| crystal | theory | remark | result |
|---|---|---|---|
| R3m GeTe(112̄0) covered by P6₃/mmc Zr(101̄1) | r²SCAN+rVV10 | this method failed a lab check: work of separation | work of separation per unit area 3.36 J m⁻² |
| C2/m SrBi2O4(100) on R-3m NaInSe2(10-14) | r²SCAN+rVV10 | - | work of separation per unit area 0.38 J m⁻²; minimum atom–atom distance between film and substrate 2.26 angstrom; interface dipole Δ -0.87 eV |
| Ag(001) on YF3(010) (β-YF3 structure) | r²SCAN+rVV10 | this method failed a lab check: a work of adhesion's change between two substrates | interface separation energy 0.38 J m⁻²; work of adhesion W_ad (at most 2γ_metal) 0.38 J m⁻²; contact angle (CA) 135 degrees |
| F-43m SiGe(110) on Cmcm Ca3VN3(001) | r²SCAN+rVV10 | - | work of separation per unit area 1.87 J m⁻²; minimum atom–atom distance between film and substrate 1.80 angstrom; interface dipole Δ 2.20 eV |